r²SCAN+rVV10 predicts that CdBaSiSe$_4$ (space group Ama2) has a m$_e$* of 0.52 mₑ.
r²SCAN+rVV10 predicts that K3CeNp2S6 (space group C2/m) has a m$_e$* of 0.54 mₑ.